DFT results

According to r²SCAN molecular dynamics, one impact of a neutral 35 eV Ar atom on clean amorphous InGaZnO4 surface (0° off-normal, 0 K slab, initial line of flight 0.86 Å from O (z = 2.0 Å) and 1.02 Å from Zn (z = 2.0 Å), depth z positive into the slab from the outermost host atom) (remark: one trajectory, not a mean; a learned potential made the glass) has a kinetic energy of the projectile at t = 34.2 fs of 2.99 eV, a kinetic energy of the projectile at t = 54.8 fs of 1.55 eV, a kinetic energy of the projectile at t = 112 fs of 0.77 eV, a kinetic energy of the projectile at t = 144.1 fs of 0.88 eV, a kinetic energy of the projectile at t = 174.1 fs of 0.92 eV and a kinetic energy of the projectile at t = 232.9 fs of 0.93 eV.

At the r²SCAN on r²SCAN+rVV10 geometries level, a free-standing (0001) film of 7 cation layers cut from wurtzite (P63mc) ZnO (2×2 cell, with 2 × (OH⁻ added on the positive face and H⁺ added on the negative face), doped with 1 Mg for Zn per 36 Å² cell, dopants in the outermost cation layer at the polarization's negative face) (remark: the same calculation in r2SCAN+rVV10 missed its lab check) shows a segregation energy relative to the film midplane, with E_seg < 0 meaning segregation is favourable of 0.021 eV per Mg.

According to optB88-vdW on rev-vdW-DF2 geometries, an ordered monolayer of the alcohol C18H38O (R-OH → RO* + ½ H2, R = octadecyl) on (111) face of bare gold (coverage 3.92 molecules nm⁻², 2 per surface cell) (remark: this kind of calculation missed its lab check; such changes were mostly too negative; noisy by about 0.05 eV; without the herringbone reconstruction) has a work function change upon coating of -0.78 eV.

According to PBEsol ΔSCF on r²SCAN+rVV10 geometries, a C atom (bonded to 3 H and N; C-N 1.47 Å; one of 3 alike) of intact adsorbed W(NtBu)2(NMe2)2 on bare C54-TiSi2(001) (coverage 0.64 per nm²) (remark: its lab check passed, but had no case like this; the thin slab distorts; the surface is metastable, as it has a lower form; partly dissociated, with a bond stretched by over 18%; a bond of the surface opens) has a BE(C 1s) relative to the Fermi edge with single-line experimental calibration of 285.15 eV.

At the r²SCAN level, an O atom (bonded to 1 In and 2 Ga; 3.02 Å from the defect) at interstitial H (charge +1; as a hydroxyl; nearest metals Zn at 2.3 Å, Zn at 2.5 Å, Zn at 2.8 Å, Ga at 3.1 Å and Zn at 3.1 Å) in In-Ga-Zn oxide (amorphous, 3:1:2 metal atomic ratio) (remark: such values missed their lab check; a learned potential made the glass) shows a ¹⁷O QCC (C_Q) of 5.33 MHz and an asymmetry ηQ of the quadrupole coupling tensor of 0.75.

At the r²SCAN level, an O atom (bonded to 4 In; 3.05 Å from the defect) at an O vacancy holding two H (charge 0; as two H on metals; the missing O was bonded to 3 In; nearest metals In at 1.8 Å, In at 2.3 Å, In at 2.4 Å, In at 3.1 Å and In at 3.3 Å) in amorphous In-Zn oxide (In:Zn = 5:1) (remark: not checked against measurements; a learned potential made the glass; with the core hole its sign may differ) shows an O 1s BE shift (initial state only) vs. mean O BE of the defect-free film of 0.26 eV and an initial-state O 1s core-level binding energy shift relative to the same atom in the defect-free structure of 0.24 eV.

At the RPBE on r²SCAN geometries level, In diffusing by the vacancy mechanism in Ni3Si (trinickel silicide) (space group Pm-3m, #221) (starting from In_Ni + V_Ni, lowest-energy pair with In moved to the Si site) (remark: not checked against measurements; an upper bound; activation energies built on it missed their lab check) shows a 3D migration barrier of 1.16 eV and a highest saddle-point energy for solute jumps, relative to the most stable solute–vacancy pair of 0.36 eV.

According to r²SCAN+rVV10, (001)-oriented polar orthorhombic Hf0.5Zr0.5O2 (space group Pca2_1) between short-circuited (110)-oriented molybdenum electrodes (8 cation planes thick, ordered alloy, bcc Mo strained to fit the film, abrupt single-domain model, polarization counted from cubic fluorite, polarized from bottom to top, with one O vacancy between cation planes 7 and 8 from the bottom, on a site that is threefold in the bulk, one per 79 Å², neutral cell, planes counted from the interface that the polarization points away from) (remark: not checked against measurements) has a cation ⟨q_Bader⟩ in cation layer 1 of 2.44 e, a cation ⟨q_Bader⟩ in cation layer 2 of 2.67 e, a cation ⟨q_Bader⟩ in cation layer 3 of 2.67 e, a cation ⟨q_Bader⟩ in cation layer 4 of 2.67 e, a cation ⟨q_Bader⟩ in cation layer 5 of 2.67 e and a cation ⟨q_Bader⟩ in cation layer 6 of 2.67 e.

According to rev-vdW-DF2, CHOH on Ru(0001) with 5.9 preadsorbed O atoms per nm² (periodic surface cell of 1.02 square nanometres) (remark: this method missed its lab check on clean surfaces) has a ΔE_form with CH4, H2O and H2 gases as the energy reference of 1.18 eV.

According to ωB97M-V/SMD//B3LYP-D4 with no outer waters, the aqueous conversion of [Ni(C2H4NO2)3]⁻ (octahedral, triplet, ligand bound by 3 amine N and 3 carboxyl O) to [Ni(C2H4NO2)3(H2O)]⁻ (octahedral, triplet, ligand bound by 3 amine N and 2 carboxyl O) (balanced by liquid water; ligand, in any protonation state: glycinate) (remark: not checked against measurements) has a standard free energy change ΔG° at 25 °C of 25.2 kJ mol⁻¹.

According to optB88-vdW on rev-vdW-DF2 geometries, an ordered monolayer of the amine C10H6F17N (R-NH2 → RNH2*, R = 1H,1H,2H,2H-perfluorodecyl) on bare Cu(100) (3.16 molecules per nm², 1 per cell) (remark: not checked against measurements; noisy by about 0.05 eV) has a Φ_bare of 4.85 eV.

At the optB88-vdW//rev-vdW-DF2 level, the overall reaction 5 TiI4(g) + 32 SiHCl3(g) → Ti5Si3(s) + 9 SiCl4(g) + 20 SiCl3I(g) + 16 H2(g) (remark: this method missed its lab check, putting depositions too far uphill) shows an electronic contribution to the reaction energy of 6.15 eV, a reaction free energy at 200 °C with each gas at 1 bar of 3.02 eV, a reaction free energy at 300 °C with each gas at 1 bar of 2.49 eV and a reaction free energy at 400 °C with each gas at 1 bar of 1.95 eV.

According to PBEsol ΔSCF on r²SCAN+rVV10 geometries, a C atom (in a molecule with no bond to the surface; bonded to 2 H, N and C) of intact adsorbed BuNH2 on OH/H-terminated Si(100)-(2×1) (one of each per dimer, all OH on the same side of the dimer row) (surface coverage 0.85 nm⁻²) (remark: the surface is metastable, as it has a lower form) has a C 1s core-level binding energy (CLBE, from the surface's pre-adsorption vacuum level, aligned to one measured peak) of 290.42 eV.

At the HSE06 on r²SCAN geometries level, an O atom (bonded to 1 In, 1 Ga and 1 Zn; 3.74 Å from the defect) at interstitial H (charge -1; as H on metal; nearest metals Ga at 1.8 Å, In at 1.9 Å, Ga at 3.1 Å, Ga at 3.3 Å and Ga at 3.3 Å) in amorphous In-Ga-Zn oxide (In:Ga:Zn = 1:3:2) (remark: such values missed their lab check; a learned potential made the glass; usually not the lowest form at this charge; includes a lasting rearrangement of the glass) shows a ¹⁷O QCC (C_Q) of -5.51 MHz.

At the rev-vdW-DF2//r²SCAN+rVV10 level, the ligand transfer F* + SiH4 → H* + SiH3F, which hands H to a top Hf atom (originally bonded to 5 F and 3 O) on fluorinated monoclinic HfO2(-111), with 18.3 F per nm² (1.31 nm² cell) (remark: not checked against measurements; the starting site has a lower form; the surface is metastable, as it has a lower form) shows an E_ads of the reactant prior to reaction (more negative = stronger binding) of -0.20 eV, a reaction energy from the separated reactants to the adsorbed products, before desorption of 0.82 eV and a ΔE_rxn (separated reactants → separated products, lowest-energy surface configuration found) of 0.56 eV.

According to PBEsol on HSE06 geometries, a vacancy of O next to a vacancy of O in theta-Al2O3 (space group C2/m) (charge +1, spin 1/2, on the O site with 3 Al at a mean 1.83 Å and the O site with 3 Al at a mean 1.79 Å, about C1 symmetry, nucleus: Al with 5 O at 1.84 to 1.96 Å, 3.48 Å from the atom with the most spin) (remark: this charge is never the stable one; the isotropic part lacks core polarization) has an a_iso(²⁷Al) of 78.6 MHz and a ²⁷Al anisotropic hyperfine constant b (A∥ = a + 2b) of 7.37 MHz.